First-principles data

Crystal	Symmetry	Case	Functional	Result
Rb2CdBr2F2	I4/mmm	-	r²SCAN+rVV10	calculated bandgap energy 3.85 eV
BiMg$_2$O$_3$(OH)$_3$	Cm	-	r²SCAN+rVV10	mean atomic volume 10.0 Å³ per atom
La$_2$Gd$_4$O$_9$	C2/m	-	r²SCAN	bulk elastic modulus 139 GPa
Na3BN2	P21/c	(10-2) surface	r²SCAN	surface energy 0.58 J/m²